First-principles data

According to PBE, rhombohedral ordered Mg0.75Zn0.25O (#166) (-1% axial strain in the [11-20] direction) has a volume of 9.7 A^3/atom.
At the r2SCAN level, orthorhombic ordered Mg0.375Cd0.375Zn0.25O (#25) (ε_biax = -3% in the (001) plane) shows a volume of 10.6 A^3/atom.